Calculated properties

Hg₃Al₃S₃I₂Br (P31m) / HSE06 hybrid DFT (remark: doubtful: it includes the strain energy of another functional's geometry) / energy of mixing from HgAlSBr and HgAlSI in the P3m1 structure: -2.211 meV/atom